Computed values

| compound | space group | experimental value | method | calculated E_gap [eV] |
|---|---|---|---|---|
| Bi15FeV16O64 | I-4m2 | - | HSE06 | 2.77 |
| monoclinic Al2BeSiN4 | Pc, monoclinic | - | r2SCAN+rVV10 | 5.70 |
| Ag8Ta3Nb4SbO24 | I4/mmm | - | HSE06 | 2.83 |
| orthorhombic HfSi2O6 | Ibam, orthorhombic | - | HSE06 | 6.75 |
| orthorhombic In4CdSb4S | Imm2, orthorhombic | - | HSE06 | 0.37 |
| tetragonal AgKSe | P4/nmm, tetragonal | - | HSE06 | 1.43 |
| trigonal K2CsSb2Br9 | P-3m1, trigonal | - | HSE06 | 2.28 |
| monoclinic La2Hf2O7 (lanthanum hafnate) | P2_1/c, monoclinic | La2Hf2O7 (amorphous): optical gap 5.43 eV (film, indirect, annealed at 850 C, transmittance Tauc plot) | r²SCAN | 4.27 |